Calculated properties

Within r2SCAN, Sr2RhPt (Amm2) is found to have a nearest neighbours (Rh–Pt) of 2.50 Å, a nearest neighbours (Sr–Rh) of 3.00 Å and a nearest neighbours (Sr–Pt) of 3.06 Å.